compound & space group & method & remark & result \\
\hline
AuAgCu & I4mm, No. 107 & DFT (PBEsol) & - & room-temperature resistivity 2.9 μΩ-cm \\
ScAlTa$_{2}$O$_{8}$ & Cmmm, No. 65 & r2SCAN meta-GGA & doubtful & average electron effective mass 1.09 m₀ \\